Computed values

monoclinic Si₂AsNO (P2₁)
functional: DFT-HSE06
mean distance from N to its 3 nearest neighbours: 1.759 Å
mean distance from As to its 3 nearest neighbours: 2.318 Å